{"formula": "Fe2Ni5", "sg": "C2/m", "case": "(100) surface, 10.0 Å film", "xc": "DFT (PBEsol)", "mean distance to the nearest neighbour [Å]": 2.407, "distance between the film's outermost nuclei [Å]": 9.032, "shortest distance between two atoms [Å]": 2.359}
{"formula": "Pt5Pd3 (110)", "sg": "P4/mmm", "case": "7.8 Å film", "xc": "DFT (PBEsol)", "theoretical band gap [eV]": 0.0}
{"formula": "L12 Pt3Sn", "sg": "Pm-3m", "case": "In substituting for Pt, 1 in 24", "xc": "hybrid DFT (HSE06)", "substitution energy [eV]": 0.7}
{"formula": "AsP3", "case": "2D sheet", "xc": "DFT (r2SCAN)", "remark": "doubtful", "electron affinity [eV]": 4.0}